Calculated properties

Within LDA, a Ge₂SiC₃(010) slab in Cm, monoclinic (9.6 Å slab) is found to have an electron affinity of 4.55 eV.
The (001) surface of B20 MnSi in P213 (8.9 Å film) was studied in GGA-PBEsol, where its mean distance to the nearest neighbour equals 2.311 Å, its distance between the film's outermost nuclei equals 7.537 Å and its shortest distance between two atoms equals 2.273 Å.
a hexagonal GeO₂(0001) slab (9.5 Å slab) was studied in GGA-PBEsol, where its electron affinity equals 4.90 eV.
Within GGA-PBE, a Ti₂CSi(100) slab in Pmn2₁, orthorhombic (4.5 Å slab) is found to have a work function of 3.87 eV.
Within GGA-PBEsol, a TiVGeSi₃(100) slab in C2, monoclinic (6.2 Å slab) is found to have a density of states within about 0.2 eV of the Fermi level of 0.692 states/eV per atom.
AlIn₂Ga₃As₆ in P31m, trigonal was studied in HSE (remark: doubtful: it includes the strain energy of another functional's geometry), where its energy of mixing from InGaAs2 and AlGaAs2 in the P3m1 structure equals -4.079 meV/atom.
Within r²SCAN, a neutral Y self-interstitial in LaYO₃ in P2/m, monoclinic (supercell of 30 atoms) is found to have a largest shift of a host atom of 0.394 Å.
Within optB86b-vdW, layered LiCoO₂ is found to have a computed band gap of 1.12 eV.
A Ti dopant on a Nb site in InNbO₄ in P2/c, monoclinic (1 of 4 replaced) was studied in AM05+U, where its net spin moment of the cell equals 1 μB and its largest spin moment on one atom equals 0.131 μB.
A H dopant on a N site (site 1 of 3) in Hf₃CN₂ in P2/m, monoclinic (1 of 8 replaced) was studied in rSCAN, where its density of states within about 0.4 eV of the Fermi level equals 0.237 states/eV per atom.
Within PW91, LiC₆ in P6/mmm, hexagonal ((0001) biaxial strain, ε∥ = -3%) is found to have a density of states within about 0.4 eV of the Fermi level of 0.162 states/eV per atom.
Within r2SCAN+D3(BJ), a free-standing 2D crystal of ordered W₀.₅Mo₀.₅SSe in Pm, monoclinic (layer count 2) is found to have an electron affinity of 3.97 eV.